Computed values

Calculations on Ti2Pd2Pt5 (C2/m) with r²SCAN yield an interband imaginary permittivity ε″ at 0.5 eV of 79, an interband imaginary permittivity ε″ at 0.75 eV of 57, an interband imaginary permittivity ε″ at 1 eV of 47, an interband imaginary permittivity ε″ at 1.25 eV of 36, an interband imaginary permittivity ε″ at 1.5 eV of 34 and an interband imaginary permittivity ε″ at 2 eV of 33.
With r²SCAN+rVV10, we obtain for Li2PbPaCl8 (P-1) a V/N of 27.4 Å^3/atom.
Calculations on Nb₄Zr₂Ge₃C₃ (C2/c) with r²SCAN yield a DOS at EF of 0.48 per eV per atom.
With r²SCAN, we obtain for Fe₂LaSi₂ (I4/mmm) an interband imaginary permittivity ε″ at 0.5 eV of 40, an interband imaginary permittivity ε″ at 0.75 eV of 31, an interband imaginary permittivity ε″ at 1 eV of 29, an interband imaginary permittivity ε″ at 1.25 eV of 22, an interband imaginary permittivity ε″ at 1.5 eV of 19 and an interband imaginary permittivity ε″ at 2 eV of 18.
With r²SCAN, we obtain for RuZr₂Si₂ (C2/m) an interband imaginary permittivity ε″ at 3 eV of 14 and an interband imaginary permittivity ε″ at 5 eV of 10.
Calculations on TaFeSi (Pnma) with r²SCAN yield an elastic tensor component C11 of 352 GPa, an elastic tensor component C12 of 182 GPa, an elastic tensor component C13 of 94.9 GPa, an elastic tensor component C22 of 290 GPa, an elastic tensor component C23 of 133 GPa and an elastic tensor component C33 of 309 GPa.
Calculations on KN₃H₈ (C222₁) with r²SCAN+rVV10 yield a B0 of 17 GPa.
With r²SCAN, we obtain for Sc₂La₂Ge₂O (I4/mmm) a logarithmic derivative of the magnetic moment with respect to volume of 1.79 and a bulk modulus B of 78.5 GPa.
Calculations on Ag₂MgBa₅ (I4/mcm) with r²SCAN yield a formation energy of -0.15 eV/atom.
Calculations on C₁₅H₁₆FeO₂ (P2₁) with r²SCAN+rVV10 shifted to the HSE06 gap yield an index of refraction at 14° to the a-axis for a wavelength of 589 nm of 1.69, a refractive index for 589 nm light polarised parallel to the b-axis of 1.75 and a refractive index (589 nm, 23° from c) of 1.77.
Calculations on InBa₂AsO (P2₁/m) with r²SCAN+rVV10 yield a B/G ratio of 2.05, a speed of sound (longitudinal) of 3.63 km s⁻¹, a shear sound velocity of 1.98 km s⁻¹, a mean sound velocity vm of 2.20 km s⁻¹, a Debye temp. of 214 K and a κL,min of 0.45 W m⁻¹ K⁻¹.
Calculations on SrCaCoN2 (C2/m) with r²SCAN shifted to the HSE06 gap yield a n∞ of 2.51, an ε_inf of 6.31, a real part of the complex refractive index at 589 nm of 2.86, a birefringence Δn at long wavelengths of 0.500, an optical anisotropy Δn (589 nm) of 0.737 and a direct optical absorption onset E_onset at 1 μm⁻¹ of 2.20 eV.
Calculations on V₂LiK₃Cl₉ (C2/m) with HSE yield a maximum absolute local magnetic moment on V (atomic-sphere integration) of 2.36 Bohr magnetons.
Calculations on MgRuBi (I4/mmm) with r²SCAN yield an ε1 at 633 nm of 12 and an ε2 at 633 nm of 24.
With r²SCAN, we obtain for Np₂CuLiO₂Te₂ (P-4m2) a net magnetic moment μ of 0.00 μB/atom.
Calculations on Nd₃NS₃ (Pnma) with r²SCAN yield a n(Nd 5d) per atom summed over filled states of 1.7, an occupied Nd 5d band centre relative to the VBM of -2.77 eV, a n(N 2p) per atom summed over filled states of 4.0, an occupied N 2p band centre relative to the VBM of -1.02 eV, a n(S 3p) per atom summed over filled states of 4.8 and an occupied S 3p band centre relative to the VBM of -2.10 eV.
Calculations on Ag₃PF₈ (C222) with r²SCAN+rVV10 shifted to the HSE06 gap yield an index of refraction for a-polarized light (589 nm) of 1.60, a refractive index for 589 nm light polarised parallel to the b-axis of 1.60 and a real part of the refractive index for E ∥ c at 589 nm of 1.61.
With HSE, we obtain for C₁₀H₂₀Br₂GeS₄ (P2/c) a calculated direct band gap of 4.06 eV and a calculated Eg^SOC of 3.67 eV.
Calculations on Ru₇Zr₄As₆ (Im-3m) with r²SCAN yield a shear modulus G of 94.8 GPa, a modulus of elasticity of 246 GPa, a negative ratio of transverse to axial strain of 0.30, a volumetric mass density of 9.39 g/cm3, a bulk modulus B of 205 GPa and a universal anisotropy index A^U of 0.01.
With r²SCAN, we obtain for Sc2Ta4Al3C3 (C2/c) a V/N of 15.2 Å^3/atom.
With r²SCAN, we obtain for Cr₄NbTi (F-43m) a Drude plasma energy ħΩ_p of 4.52 eV, an rms electron group velocity at EF of 4.37 ×10⁵ m/s and a bulk resistivity × electron mean free path of 10.9 ×10⁻¹⁶ Ω m².
With r²SCAN, we obtain for Ti6O (P-31m) an elastic tensor component C11 of 233 GPa, an elastic tensor component C12 of 111 GPa, an elastic tensor component C13 of 77.3 GPa, an elastic tensor component C33 of 279 GPa, an elastic tensor component C44 of 72.2 GPa and an elastic tensor component C15 of 19.4 GPa.
Calculations on MnNiCuSe₄ (Imma) with r²SCAN yield a μ_Cu of -0.11 Bohr magnetons, a μ_Ni of 0.82 Bohr magnetons and a μ_Mn of 3.53 Bohr magnetons.
With r²SCAN+rVV10, we obtain for InIrH₆ (C2) a distance between the nearest iridium and hydrogen atoms of 1.65 Å and a distance between the nearest indium and hydrogen atoms of 2.16 Å.